Computed values

baddeleyite-type hafnium oxide, W_Hf-Ba_Hf associate, charge -1, spin 1/2, about C1 symmetry, nucleus: O with 1 W at 1.92 Å and 2 Hf at 2.09 to 2.19 Å, 1.92 Å from the atom with the most spin | PBEsol on HSE06 geometries | ¹⁷O isotropic hyperfine coupling constant -1.55 MHz | ¹⁷O dipolar hyperfine coupling T (A∥ = a_iso + 2T) -9.23 MHz | electric quadrupole interaction constant eQV_zz/h of O-17 -1.80 MHz | net spin within the atom's Voronoi cell 0.069 electrons